Crystal; Case; Functional; net spin magnetisation per cell [μB]; max. atomic spin moment m_s [μB]
TiS2I2; vanadium incorporated on the titanium sublattice in a sheet, substituted fraction x = 1/8; r2SCAN meta-GGA; 1; 1.226